DFT results

Compound, Method, Remark, Result
bilayer with PdS₂ on top of SnS₂, HSE06 with r2SCAN's spin-orbit shift, -, calculated E_g(SnS₂) 2.46 eV; calculated E_g(PdS₂) 2.21 eV
Si₃Ge(210) [diamond structure (310)] on tetragonal PbTiO₃(100), r2SCAN+rVV10, -, interfacial work of separation 1.30 J/m2; minimum interfacial distance 1.69 Å; dipole potential step across the interface 1.31 eV
a-Nb₀.₈Si₀.₂O₂.₄/4H-SiC gate stack, r2SCAN with hybrid band edges, a learned potential made the glass; this method failed a lab check: barrier for electrons, ΔE_c (Nb₀.₈Si₀.₂O₂.₄ relative to 4H-SiC) -0.0660 eV
Ba₂ZnSb₂(010) on trigonal SiO₂(011̄1), r2SCAN+rVV10, -, minimum interfacial distance 2.37 Å
Ti₂N(210) on SrAl₄O₇(100), r2SCAN+rVV10, this method failed a lab check: work of separation, interfacial work of separation 1.42 J/m2
Nb₂Se(001) on rhombohedral Al₂O₃(011̄2), r2SCAN+rVV10, this method failed a lab check: work of separation, interfacial work of separation 0.961 J/m2
bilayer with Mo₀.₅W₀.₅S₂ on top of PtS₂, r2SCAN+rVV10 with HSE06 band edges, -, conduction band offset ΔE_c (positive if lower in PtS₂) 0.263 eV
"MgF₂(110) on trigonal SiO₂(101̄0), fit 2", r2SCAN+rVV10, -, minimum interfacial distance 1.61 Å
Pt(100) on RbH(100), r2SCAN+rVV10, this method failed a lab check: work of separation, interfacial work of separation 1.78 J/m2
P31c Si3N4(10-10) on I-42d CuInS2(110), r2SCAN+rVV10, -, interfacial work of separation 1.68 J/m2; minimum interfacial distance 2.06 Å; dipole potential step across the interface -0.828 eV
"Ru(0001) on Ca₃PN(100), fit 3", r2SCAN+rVV10, this method failed a lab check: work of separation, interfacial work of separation 2.02 J/m2
PdCoO₂(0001) on hexagonal Co(0001), r2SCAN+rVV10, -, interfacial work of separation 4.93 J/m2; minimum interfacial distance 2.36 Å; Φ(PdCoO₂) − Φ(Co) -0.648 eV
Cu₃TaSe₄(110) on GaAs(110), r2SCAN+rVV10, -, interfacial work of separation 0.764 J/m2; minimum interfacial distance 2.30 Å; dipole potential step across the interface -0.202 eV
"NaMgAs(101) on Si(100), fit 2", r2SCAN+rVV10, -, minimum interfacial distance 2.47 Å; dipole potential step across the interface -2.13 eV
SrRuO₃(010) on SiS₂(010), r2SCAN+rVV10, -, minimum interfacial distance 2.36 Å; dipole potential step across the interface 1.29 eV
hexagonal YSi₂(101̄0) on Li₂AgSb(110), r2SCAN+rVV10, this method failed a lab check: work of separation, interfacial work of separation 0.925 J/m2